First-principles data

crystal, symmetry, functional, cell volume per atom [A^3/atom]
rhombohedral Al3LaS6, R3, PET-MAD-S 1.6 (machine-learned potential), 19.6